First-principles data

| Compound | Symmetry | Case | Theory | Remark | Fault energy per unit area [mJ/m²] |
|---|---|---|---|---|---|
| hexagonal AlN | P6<sub>3</sub>mc, hexagonal | (0001) intrinsic stacking fault with ...ABABCBCB... stacking, with 2×10²⁰ free holes per cm³ | HSE06 on r2SCAN geometries | not checked against measurements | 115 |
| hexagonal Ge | P6<sub>3</sub>/mmc, hexagonal | twin-like I3 (T2) stacking fault on (0001) planes | HSE06 on r2SCAN geometries | not checked against measurements | -79.9 |
| hexagonal Re | P6<sub>3</sub>/mmc, hexagonal | (0001) intrinsic stacking fault with ...ABABCBCB... stacking, under 3% compressive strain along the plane's normal, counting the work against that constant stress | LDA on r2SCAN geometries | not checked against measurements | 65.6 |
| cubic AlAs | F-43m, cubic | coherent (111) twin boundary, a rotation twin, with 2×10²⁰ free electrons per cm³ | PBEsol on r2SCAN geometries | not checked against measurements | 11.5 |